Computed values

According to HSE06, Sc on Al's site next to a vacancy of N in wurtzite AlN (P63mc) (charge +2, spin 1/2, about Cs symmetry, nucleus: N with 4 Al at 1.84 to 1.93 Å, 3.55 Å from the atom with the most spin, mean of 2 alike) has an isotropic ¹⁴N hyperfine coupling a of 5.41 MHz, an axial ¹⁴N hyperfine coupling b (A∥ = a + 2b) of 1.09 MHz, a quadrupole coupling eQVzz/h of ¹⁴N of 0.62 MHz, a field-gradient asymmetry η of 0.52, a net spin on the atom (in its Voronoi cell) of 0.022 electrons and a net s spin on the atom (in its PAW sphere) of 0.002 electrons.

According to PBEsol on HSE06 geometries, Mn on Ga's site next to a vacancy of Ga in wurtzite GaN (P63mc) (charge 0, spin 5/2, about Cs symmetry, nucleus: N with 1 Mn at 1.72 Å and 2 Ga at 1.95 Å, 1.72 Å from the atom with the most spin) (remark: may be spin-contaminated; not a gapped ground state in this method) has an isotropic ¹⁴N hyperfine coupling a of -2.46 MHz, an axial ¹⁴N hyperfine coupling b (A∥ = a + 2b) of -0.87 MHz, a quadrupole coupling eQVzz/h of ¹⁴N of -0.54 MHz and a net spin on the atom (in its Voronoi cell) of -0.077 electrons.

At the PBEsol on HSE06 geometries level, the point defect B_N in BN (F-43m, No. 216) (charge +3, spin 1/2, about C1 symmetry, nucleus: N with 5 B at 1.58 to 1.71 Å, 1.7 Å from the atom with the most spin) (remark: this charge is never the stable one) shows an isotropic ¹⁴N hyperfine coupling a of 5.76 MHz, an axial ¹⁴N hyperfine coupling b (A∥ = a + 2b) of 1.83 MHz, a quadrupole coupling eQVzz/h of ¹⁴N of 2.15 MHz and a net spin on the atom (in its Voronoi cell) of 0.028 electrons.